DFT results

Compound, Symmetry, System, Functional, Result
WTe₂, -, "two-dimensional (2D) nanosheet, +1.5% biaxial strain in its plane", DFT (PBEsol), electronic density of states near the Fermi level (within about 0.2 eV) 0.154 states/eV per atom; strain energy Es 6.461 meV/atom; mean in-plane stress (σxx + σyy)/2 (negative in compression) 1.968 N/m
CuAu, Pm-3m, on the lattice of CuZn, DFT (PBE), electronic density of states near the Fermi level (within about 0.2 eV) 0.253 states/eV per atom; mean Fermi speed 13.76 10⁵ m/s